First-principles data

* Rh3Ta (space group P63/mmc): DFT-HSE06 electronic density of states near the Fermi level (within about 0.2 eV) 0.503 states/eV per atom
* C2SiZr (space group P-4m2): RPA@r2SCAN formation energy from the elements 0.03 eV atom⁻¹
* Ga2AlP3 (space group Cm): DFT-PBEsol mean atomic volume 20.2 Å3/atom
* rock-salt GaN, +1.5% biaxial strain in the (110) plane, other dimensions held: DFT-HSE06 average nearest-neighbor distance ⟨d_NN⟩ 2.120 Å, shortest Ga–X distance (X in the first shell) 2.120 Å, longest Ga bond length in the first coordination shell 2.136 Å
* Ag3Fe (space group Pm-3m): DFT-r2SCAN (remark: not the ground state; doubtful: the run may have ended in a false, metastable or unconverged electronic or spin state) K_0 111 GPa
* OSc3 (space group R-3c): DFT-r2SCAN mean atomic volume 17.9 Å3/atom
* Ca6Mg2N (space group Fm-3m): PET-OMat-S (machine-learned potential) (remark: without LO-TO splitting) ω_max(Γ) 305 cm-1
* Al2As3In (space group Imm2): DFT-PBEsol (remark: doubtful) average ε_∞ 10.94, directionally averaged long-wavelength refractive index 3.308
* C8H24Al2N2 (space group P21/c): HSE06+D3 calculated energy gap 6.53 eV
* MnPd (space group P4/mmm), at 12 GPa: DFT-HSE06 (remark: not the ground state) calculated energy gap 0.00 eV
* BaMoSe3 (space group Pm-3m): PET-OMat-S (machine-learned potential) mean atomic volume 26.0 Å3/atom
* V3GaC (space group Cmcm), at 3 GPa: DFT-r2SCAN cell parameter a 2.964 Å, b 10.10 Å, unit-cell edge length c 7.912 Å, crystal density 6.581 g/cc, average nearest-neighbor distance ⟨d_NN⟩ 2.115 Å, shortest C–X distance (X in the first shell) 2.003 Å
* Yb2AgAuIn4 (space group Amm2), +1.5% uniaxial strain along [010]: DFT-PBEsol (remark: doubtful: the average over energy may be far from the value at the Fermi level itself, and can even change the other way) electronic density of states near the Fermi level (within about 0.2 eV) 2.301 states/eV per atom
* Ge2SnSe2Te2 (space group C2/m), on the lattice of Ge2PtSe2Te2: TASK electronic density of states near the Fermi level (within about 0.2 eV) 0.271 states/eV per atom
* BrC3N (space group P21/m): rev-vdW-DF2 mean atomic volume 18.6 Å3/atom
* Au5FeMnPt (space group Pmm2): DFT-r2SCAN formation energy from the elements -0.08 eV atom⁻¹